- NiMn3Fe4O12 in R32: r²SCAN linear response Weiss constant θ from linear-response Jij -852 K
- tetragonal ThMnCuGe2 in No. 131, transition: Curie: PBE linear response Weiss constant θ from linear-response Jij 651 K, spin-wave bandwidth (linear response) 182 meV, linear-response spin-wave stiffness constant 679 meV Å²
- YNiO3 in P21/c, transition: Curie: PBE linear response Weiss constant θ from linear-response Jij -208 K
- monoclinic Ca2CrRuO6 in No. 14, transition: Curie: r²SCAN linear response Weiss constant θ from linear-response Jij -593 K, spin-wave bandwidth (linear response) 120 meV
- rhombohedral Fe3Pt in No. 166, transition: Curie: PBE linear response Weiss constant θ from linear-response Jij 1635 K, spin-wave bandwidth (linear response) 607 meV
- monoclinic Mn2Se2S in No. 12, transition: Curie: r²SCAN linear response Weiss constant θ from linear-response Jij 609 K, spin-wave bandwidth (linear response) 126 meV, linear-response spin-wave stiffness constant 340 meV Å²
- tetragonal LiTiF4 in No. 109, transition: Néel: r²SCAN linear response Weiss constant θ from linear-response Jij 48 K
- tetragonal CaMnPF in No. 129: r²SCAN linear response Weiss constant θ from linear-response Jij -3532 K